formula & space group & system & theory & remark & stiffness of the softest long-wavelength acoustic mode at a tensile strain of 47.5% [GPa] \\
\hline
SiO2 & P3121 & α-quartz structure, in tension along [0001], other stresses relaxed & r2SCAN & past the first instability in r2SCAN & 9.0 \\